DFT results

## HfV2Se6 (space group C2/m)
r2SCAN+rVV10 results
magnetic moment per atom: 0.25 μ_B/atom

## Ca3La3Sn4 (space group Amm2)
r²SCAN results
magnetic moment per atom: 0.08 μ_B/atom

## ScCoNiSn (space group F-43m)
r²SCAN results
magnetic moment per atom: 0.49 μ_B/atom

## VMnCAs (space group P-3m1)
r²SCAN results
magnetic moment per atom: 0.00 μ_B/atom

## CuFe5(PO4)6 (space group R3)
r2SCAN+U results
magnetic moment per atom: 0.08 μ_B/atom

## Ti3Pd7 (space group C2/m)
r²SCAN results
magnetic moment per atom: 0.00 μ_B/atom

## CsCoF6 (space group C2/m)
r2SCAN+U results
magnetic moment per atom: 0.00 μ_B/atom

## Ag3Cr(PO4)2 (space group C2/m)
r2SCAN+U results
magnetic moment per atom: 0.00 μ_B/atom

## MnRuRh4 (space group P4/mmm)
r²SCAN results
magnetic moment per atom: 0.00 μ_B/atom

## PbFe2(P2O7)2 (space group P-1)
r2SCAN+U results
magnetic moment per atom: 0.00 μ_B/atom

## MnFeSe2 (space group P-4m2)
r2SCAN+rVV10 results
magnetic moment per atom: 0.00 μ_B/atom

## Cs2Ag2PaSe4 (space group C2/m)
r2SCAN+rVV10 results
magnetic moment per atom: 0.00 μ_B/atom

## Tl5Ti2Cl12 (space group C2)
r2SCAN+U+rVV10 results
magnetic moment per atom: 0.00 μ_B/atom

## GdAl (space group Cmcm)
r²SCAN results
magnetic moment per atom: 0.00 μ_B/atom

## CaFeSi2O6 (space group C2/c)
r2SCAN+U results
magnetic moment per atom: 0.00 μ_B/atom

## Ag2PdF4 (space group P21/c)
r²SCAN results
magnetic moment per atom: 0.00 μ_B/atom

## NaCeCu2Cl8 (space group P-1)
r2SCAN+U results
magnetic moment per atom: 0.08 μ_B/atom

## Rb2AgPu3O12 (space group R-3m)
r2SCAN+U results
magnetic moment per atom: 0.06 μ_B/atom

## Rb3MnBr7 (space group P4/mbm)
r2SCAN+U+rVV10 results
magnetic moment per atom: 0.27 μ_B/atom

## FeCoGe4 (space group I4/mcm)
r²SCAN results
magnetic moment per atom: 0.00 μ_B/atom

## geminite (CuHAsO4·H2O)
r2SCAN+rVV10 results
magnetic moment per atom: 0.00 μ_B/atom

## Na3In3VCl8 (space group R-3m)
r2SCAN+U+rVV10 results
magnetic moment per atom: 0.20 μ_B/atom

## Ca2ZnPuO6 (space group P21/c)
r2SCAN+U results
magnetic moment per atom: 0.00 μ_B/atom

## Ti3Fe4Zn (space group P4/mmm)
r²SCAN results
magnetic moment per atom: 0.58 μ_B/atom